First-principles data

K2MgCdSb2 (space group P-4m2) was studied in PBEsol, where its computed smallest direct gap equals 0.453 eV.
Within PBEsol, Pd2Cl5F3 (space group Cm) is found to have a volume of 19 Å³/atom.
Al4NP2Sb (space group P-4m2) ((110) plane strained biaxially by -0.8%) was studied in r2SCAN+SOC, where its energy relative to the unstrained cell equals 1.210 meV/atom and its mean in-plane stress, positive in tension equals -1.285 GPa.
Within r²SCAN, CaIn2Se4 (space group I422) is found to have an electron effective mass of 0.22 m_e.
Within PBEsol, BaSrScNbO6 (space group Cm) ((001) plane strained biaxially by +0.5%) is found to have a volume of 13 Å³/atom.
NaAlZrO4 (space group I-4) was studied in MACE-MPA-0 (machine-learned potential), where its lowest optical phonon at the zone centre (negative if imaginary) equals 119.7 cm⁻¹.
Within PBEsol, Pb2Sn2Se2TeS (space group Cm) (uniaxial [010] strain of +1.6%) is found to have a volume of 28 Å³/atom.
Within revTPSS, rhodium aluminide (space group P4/mmm) is found to have a density of states within about 0.4 eV of the Fermi level of 0.345 states/eV per atom.
In2AlGaS4 (space group I-42m) (at the lattice parameters of In2AlGaSe4) was studied in PET-MAD-S 1.6 (machine-learned potential), where its lowest optical phonon at the zone centre (negative if imaginary) equals -47.84 cm⁻¹.
GaAlAsSb (space group Pmc21) (+1% biaxial strain in the (100) plane) was studied in PBEsol+D3(BJ), where its volume equals 25 Å³/atom.
MgV4AlC2 (space group P-6m2) was studied in r²SCAN, where its lattice constant a equals 2.918 Å, its lattice constant c equals 13.57 Å, its density equals 4.631 g/cm³ and its mean distance to the nearest neighbour equals 2.210 Å.
In4GaAsSb4 (space group Imm2) was studied in LDA, where its volume equals 31 Å³/atom.